Simulation summary

Calculations on Mg3IrO6 (#148) with r2SCAN, with HSE06's ε∞ yield a static εr of 15.
Calculations on Ag2InGaSe4 (I-4) with r²SCAN yield a κL along a at room temperature (BTE, r2SCAN) of 0.69 W/mK, a phonon thermal conductivity along b at room temperature from r²SCAN Boltzmann transport calculations of 0.69 W/mK, a lattice thermal conductivity along the c axis at room temperature (BTE, r2SCAN) of 0.63 W/mK, a phonon mean free path at 50% cumulative lattice thermal conductivity at room temperature (BTE, r2SCAN) of 14.0 nm, an average lattice thermal conductivity κL at room temperature without isotope scattering (Boltzmann transport equation, r2SCAN) of 0.67 W/mK and a four-phonon scattering fraction for heat-carrying modes at room temperature from the Boltzmann transport equation with r2SCAN of 33.5 %.
With Boltzmann equation in r2SCAN+rVV10, we obtain for K2GeSe4 (P21/c) an off-diagonal share of the lattice thermal conductivity at room temperature from r2SCAN Boltzmann transport of 35.17 %, a highest-to-lowest directional ratio of lattice thermal conductivity κl at room temperature obtained by solving the BTE with r2SCAN force constants of 1.27, a lattice contribution to the thermal conductivity along the least conducting axis at room temperature, calculated by solving the BTE with the r²SCAN functional of 0.40 W/mK, a r2SCAN BTE mode-averaged phonon linewidth normalized by frequency at room temperature of 4.54 % and a κl,avg (300 K, phonon BTE, r2SCAN) of 0.46 W/mK.
With r²SCAN, we obtain for Ca4ZnO5 (#79) a density of 3.91 g/cm^3, an energy above the convex hull of competing phases of 60 meV per atom and an E_coh of 5.24 eV/atom.
Calculations on Ni3PtSi4 (P21/m) with r²SCAN yield a ρ(300 K) of 17 μΩ cm.
Calculations on the Y3Pd2Si3 (041) surface (#63) with r²SCAN (remark: perhaps lowered by a distortion) yield a surface energy per unit area of 1.3 J m⁻².
With Meep, on r2SCAN, we obtain for LaPr3PdCu3 (Pmm2) a 365 nm extinction ratio as a wire-grid polarizer of 24.7 dB and a transmittance of the wire-grid polariser at a wavelength of 365 nm of 65 %.
With r²SCAN, we obtain for the BeCdGe2As4 (100) surface (#82) a surface energy per unit area of 0.6 J m⁻².